First-principles data

Compound & Symmetry & Case & Method & Result \\
\hline
tetragonal CaCoSb$_{2}$ & P4/nmm & (100) surface plane, 8.5 Å film & PBEsol & work function φ 3.82 eV \\
cubic Cs$_{2}$CrF$_{6}$ & Fm-3m & (110) surface plane, 9.4 Å film & N12-SX & calculated band gap E$_{g}$ 2.97 eV \\